r²SCAN+rVV10 gives BiMgBaF (P4/nmm) a per-axis rms displacement of Ba atoms from equilibrium at 298 K of 0.107 angstrom, a per-axis rms displacement of Mg atoms from equilibrium at 298 K of 0.113 angstrom, a per-axis rms displacement of Bi atoms from equilibrium at 298 K of 0.102 angstrom and a per-axis rms displacement of F atoms from equilibrium at 298 K of 0.120 angstrom.

r²SCAN predicts that Eu2SmLiO4 (Pnma) has a per-axis rms displacement of Li atoms from equilibrium at 298 K of 0.094 angstrom, a per-axis rms displacement of Sm atoms from equilibrium at 298 K of 0.066 angstrom, a per-axis rms displacement of Eu atoms from equilibrium at 298 K of 0.079 angstrom and a per-axis rms displacement of O atoms from equilibrium at 298 K of 0.086 angstrom.

r²SCAN predicts that InPtCa (Pnma) has a per-axis rms displacement of Ca atoms from equilibrium at 298 K of 0.102 angstrom, a per-axis rms displacement of Pt atoms from equilibrium at 298 K of 0.095 angstrom and a per-axis rms displacement of In atoms from equilibrium at 298 K of 0.092 angstrom.

r²SCAN+rVV10 gives NbSbF10 (P-1) a per-axis rms displacement of Nb atoms from equilibrium at 298 K of 0.130 angstrom, a per-axis rms displacement of Sb atoms from equilibrium at 298 K of 0.129 angstrom and a per-axis rms displacement of F atoms from equilibrium at 298 K of 0.172 angstrom.

r²SCAN gives hexagonal RuZrP a per-axis rms displacement of Zr atoms from equilibrium at 298 K of 0.064 angstrom, a per-axis rms displacement of Ru atoms from equilibrium at 298 K of 0.069 angstrom and a per-axis rms displacement of P atoms from equilibrium at 298 K of 0.067 angstrom.

r²SCAN predicts that GaHg2AgS4 (I-42m) has a per-axis rms displacement of Ag atoms from equilibrium at 298 K of 0.185 angstrom, a per-axis rms displacement of Hg atoms from equilibrium at 298 K of 0.185 angstrom, a per-axis rms displacement of Ga atoms from equilibrium at 298 K of 0.112 angstrom and a per-axis rms displacement of S atoms from equilibrium at 298 K of 0.129 angstrom.

r²SCAN gives YRh3Si2 (Imma) a per-axis rms displacement of Y atoms from equilibrium at 298 K of 0.084 angstrom, a per-axis rms displacement of Rh atoms from equilibrium at 298 K of 0.072 angstrom and a per-axis rms displacement of Si atoms from equilibrium at 298 K of 0.073 angstrom.

r²SCAN gives 2H-AlCuO2 (P6_3/mmc) a per-axis rms displacement of Cu atoms from equilibrium at 298 K of 0.086 angstrom, a per-axis rms displacement of Al atoms from equilibrium at 298 K of 0.058 angstrom and a per-axis rms displacement of O atoms from equilibrium at 298 K of 0.062 angstrom.

r²SCAN+U gives MnLa2O6 (C2/c) a per-axis rms displacement of La atoms from equilibrium at 298 K of 0.077 angstrom, a per-axis rms displacement of Mn atoms from equilibrium at 298 K of 0.079 angstrom and a per-axis rms displacement of O atoms from equilibrium at 298 K of 0.107 angstrom.

r²SCAN+rVV10 gives TbCsSiS4 (P2_12_12_1) a per-axis rms displacement of Cs atoms from equilibrium at 298 K of 0.163 angstrom, a per-axis rms displacement of Tb atoms from equilibrium at 298 K of 0.104 angstrom, a per-axis rms displacement of Si atoms from equilibrium at 298 K of 0.101 angstrom and a per-axis rms displacement of S atoms from equilibrium at 298 K of 0.113 angstrom.

r²SCAN gives In2NiTb (Cmcm) a per-axis rms displacement of Tb atoms from equilibrium at 298 K of 0.089 angstrom, a per-axis rms displacement of Ni atoms from equilibrium at 298 K of 0.090 angstrom and a per-axis rms displacement of In atoms from equilibrium at 298 K of 0.085 angstrom.

r²SCAN predicts that HP2-SiS2 has a per-axis rms displacement of Si atoms from equilibrium at 298 K of 0.109 angstrom and a per-axis rms displacement of S atoms from equilibrium at 298 K of 0.123 angstrom.

r²SCAN predicts that TbCl2F (C2/c) has a per-axis rms displacement of Tb atoms from equilibrium at 298 K of 0.084 angstrom, a per-axis rms displacement of Cl atoms from equilibrium at 298 K of 0.113 angstrom and a per-axis rms displacement of F atoms from equilibrium at 298 K of 0.124 angstrom.

r²SCAN gives Pb(OH)I (Pnma) a per-axis rms displacement of Pb atoms from equilibrium at 298 K of 0.158 angstrom, a per-axis rms displacement of O atoms from equilibrium at 298 K of 0.139 angstrom, a per-axis rms displacement of H atoms from equilibrium at 298 K of 0.219 angstrom and a per-axis rms displacement of I atoms from equilibrium at 298 K of 0.146 angstrom.

r²SCAN+rVV10 gives Ca2BaP2 (P-3m1) a per-axis rms displacement of Ba atoms from equilibrium at 298 K of 0.107 angstrom, a per-axis rms displacement of Ca atoms from equilibrium at 298 K of 0.104 angstrom and a per-axis rms displacement of P atoms from equilibrium at 298 K of 0.101 angstrom.

r²SCAN+U predicts that ilmenite-type MnNiO3 (R-3) has a per-axis rms displacement of Ni atoms from equilibrium at 298 K of 0.061 angstrom, a per-axis rms displacement of Mn atoms from equilibrium at 298 K of 0.051 angstrom and a per-axis rms displacement of O atoms from equilibrium at 298 K of 0.064 angstrom.

r²SCAN predicts that full-Heusler Fe2TiGe (Fm-3m) has a per-axis rms displacement of Fe atoms from equilibrium at 298 K of 0.054 angstrom, a per-axis rms displacement of Ti atoms from equilibrium at 298 K of 0.054 angstrom and a per-axis rms displacement of Ge atoms from equilibrium at 298 K of 0.056 angstrom.

r²SCAN+rVV10 gives PdSe2O5 (C2/c) a per-axis rms displacement of Pd atoms from equilibrium at 298 K of 0.101 angstrom, a per-axis rms displacement of Se atoms from equilibrium at 298 K of 0.102 angstrom and a per-axis rms displacement of O atoms from equilibrium at 298 K of 0.121 angstrom.

r²SCAN+rVV10 gives Al2MgSe4 (R-3m) a per-axis rms displacement of Mg atoms from equilibrium at 298 K of 0.119 angstrom, a per-axis rms displacement of Al atoms from equilibrium at 298 K of 0.101 angstrom and a per-axis rms displacement of Se atoms from equilibrium at 298 K of 0.102 angstrom.

r²SCAN+rVV10 predicts that SrCa2P2 (P-3m1) has a per-axis rms displacement of Sr atoms from equilibrium at 298 K of 0.108 angstrom, a per-axis rms displacement of Ca atoms from equilibrium at 298 K of 0.104 angstrom and a per-axis rms displacement of P atoms from equilibrium at 298 K of 0.100 angstrom.

r²SCAN+U gives ULaO2Cl2 (P4mm) a per-axis rms displacement of La atoms from equilibrium at 298 K of 0.077 angstrom, a per-axis rms displacement of U atoms from equilibrium at 298 K of 0.078 angstrom, a per-axis rms displacement of O atoms from equilibrium at 298 K of 0.091 angstrom and a per-axis rms displacement of Cl atoms from equilibrium at 298 K of 0.109 angstrom.

r²SCAN predicts that Rh2CaB2 (Fddd) has a per-axis rms displacement of Ca atoms from equilibrium at 298 K of 0.098 angstrom, a per-axis rms displacement of Rh atoms from equilibrium at 298 K of 0.065 angstrom and a per-axis rms displacement of B atoms from equilibrium at 298 K of 0.085 angstrom.

r²SCAN gives BiZnCa2N (P4/mmm) a per-axis rms displacement of Ca atoms from equilibrium at 298 K of 0.093 angstrom, a per-axis rms displacement of Zn atoms from equilibrium at 298 K of 0.128 angstrom, a per-axis rms displacement of Bi atoms from equilibrium at 298 K of 0.092 angstrom and a per-axis rms displacement of N atoms from equilibrium at 298 K of 0.089 angstrom.

r²SCAN+U gives CoCsF3 (C2/m) a per-axis rms displacement of Cs atoms from equilibrium at 298 K of 0.121 angstrom, a per-axis rms displacement of Co atoms from equilibrium at 298 K of 0.093 angstrom and a per-axis rms displacement of F atoms from equilibrium at 298 K of 0.120 angstrom.

r²SCAN gives ZnCu2GeSe2S2 (Pmn2_1) a per-axis rms displacement of Cu atoms from equilibrium at 298 K of 0.121 angstrom, a per-axis rms displacement of Zn atoms from equilibrium at 298 K of 0.109 angstrom, a per-axis rms displacement of Ge atoms from equilibrium at 298 K of 0.087 angstrom, a per-axis rms displacement of Se atoms from equilibrium at 298 K of 0.092 angstrom and a per-axis rms displacement of S atoms from equilibrium at 298 K of 0.093 angstrom.

r²SCAN+rVV10 predicts that Ag2CdGeTe4 (I-4) has a per-axis rms displacement of Ag atoms from equilibrium at 298 K of 0.191 angstrom, a per-axis rms displacement of Cd atoms from equilibrium at 298 K of 0.166 angstrom, a per-axis rms displacement of Ge atoms from equilibrium at 298 K of 0.121 angstrom and a per-axis rms displacement of Te atoms from equilibrium at 298 K of 0.142 angstrom.

r²SCAN gives BiBaF7 (Pa-3) a per-axis rms displacement of Ba atoms from equilibrium at 298 K of 0.108 angstrom, a per-axis rms displacement of Bi atoms from equilibrium at 298 K of 0.088 angstrom and a per-axis rms displacement of F atoms from equilibrium at 298 K of 0.131 angstrom.

r²SCAN predicts that theta-TaN has a per-axis rms displacement of Ta atoms from equilibrium at 298 K of 0.037 angstrom and a per-axis rms displacement of N atoms from equilibrium at 298 K of 0.054 angstrom.

r²SCAN predicts that Ir2AlSr6O12 (C2/m) has a per-axis rms displacement of Sr atoms from equilibrium at 298 K of 0.077 angstrom, a per-axis rms displacement of Al atoms from equilibrium at 298 K of 0.063 angstrom, a per-axis rms displacement of Ir atoms from equilibrium at 298 K of 0.050 angstrom and a per-axis rms displacement of O atoms from equilibrium at 298 K of 0.089 angstrom.

r²SCAN predicts that InF3 (R-3c) has a per-axis rms displacement of In atoms from equilibrium at 298 K of 0.097 angstrom and a per-axis rms displacement of F atoms from equilibrium at 298 K of 0.133 angstrom.

r²SCAN gives RhCa2SbO6 (P2_1/c) a per-axis rms displacement of Ca atoms from equilibrium at 298 K of 0.078 angstrom, a per-axis rms displacement of Rh atoms from equilibrium at 298 K of 0.051 angstrom, a per-axis rms displacement of Sb atoms from equilibrium at 298 K of 0.052 angstrom and a per-axis rms displacement of O atoms from equilibrium at 298 K of 0.080 angstrom.

r²SCAN predicts that MoDyO4F (P2_1/c) has a per-axis rms displacement of Dy atoms from equilibrium at 298 K of 0.074 angstrom, a per-axis rms displacement of Mo atoms from equilibrium at 298 K of 0.076 angstrom, a per-axis rms displacement of O atoms from equilibrium at 298 K of 0.103 angstrom and a per-axis rms displacement of F atoms from equilibrium at 298 K of 0.108 angstrom.